First-principles data

* Ti₃Mn₂Ge₃ (P6₃/mcm, hexagonal): r2SCAN states at the Fermi level 0.36 per eV per atom
* Hf3AuC (Pm-3m): r2SCAN states at the Fermi level 0.34 per eV per atom